DFT results

According to scalar-relativistic PBE0, a neutral P atom interacting with a neutral Ru atom in vacuum (b = 0 trajectory on the lowest electronic state found, as a function of relative translational energy) (remark: not checked against measurements) has a closest-approach distance at 1 eV of 1.618 Å, a closest-approach distance at 3 eV of 1.552 Å, a closest-approach distance at 10 eV of 1.417 Å, a closest-approach distance at 30 eV of 1.234 Å, a closest-approach distance at 100 eV of 0.999 Å and a closest-approach distance at 300 eV of 0.774 Å. According to scalar-relativistic r2SCAN, a neutral Zn atom interacting with a neutral Rh atom in vacuum (b = 0 trajectory on the lowest electronic state found, as a function of relative translational energy) (remark: not checked against measurements) has a closest-approach distance at 1000 eV of 0.613 Å and a closest-approach distance at 3000 eV of 0.4418 Å. At the scalar-relativistic r2SCAN level, a neutral Si atom interacting with a neutral Rh atom in vacuum (b = 0 trajectory on the lowest electronic state found, as a function of relative translational energy) (remark: not checked against measurements) shows a closest-approach distance at 1000 eV of 0.528 Å and a closest-approach distance at 3000 eV of 0.358 Å. According to scalar-relativistic MP2, a neutral Ar atom interacting with a neutral Rb atom in vacuum (b = 0 trajectory on the lowest electronic state found, as a function of relative translational energy) (remark: not checked against measurements) has a closest-approach distance at 1000 eV of 0.541 Å. According to scalar-relativistic CCSD(T), an isolated pair of neutral Se and Rb atoms (lowest electronic state found, head-on collision, by centre-of-mass energy) (remark: not checked against measurements) has a closest-approach distance at 1000 eV of 0.619 Å and a closest-approach distance at 3000 eV of 0.4347 Å. According to scalar-relativistic Hartree-Fock, an isolated pair of neutral Ar and Sc atoms (lowest electronic state found, head-on collision, by centre-of-mass energy) (remark: not checked against measurements) has a closest-approach distance at 1000 eV of 0.4722 Å and a closest-approach distance at 3000 eV of 0.3072 Å. According to scalar-relativistic r2SCAN, a neutral Se atom interacting with a neutral Hg atom in vacuum (b = 0 trajectory on the lowest electronic state found, as a function of relative translational energy) (remark: not checked against measurements) has a closest-approach distance at 1 eV of 2.006 Å, a closest-approach distance at 3 eV of 1.872 Å, a closest-approach distance at 10 eV of 1.667 Å, a closest-approach distance at 30 eV of 1.440 Å, a closest-approach distance at 100 eV of 1.175 Å and a closest-approach distance at 300 eV of 0.941 Å. At the scalar-relativistic LDA level, a neutral H atom interacting with a neutral In atom in vacuum (b = 0 trajectory on the lowest electronic state found, as a function of relative translational energy) (remark: not checked against measurements) shows a closest-approach distance at 1 eV of 1.213 Å, a closest-approach distance at 3 eV of 1.130 Å, a closest-approach distance at 10 eV of 0.960 Å, a closest-approach distance at 30 eV of 0.749 Å, a closest-approach distance at 100 eV of 0.521 Å and a closest-approach distance at 300 eV of 0.3523 Å.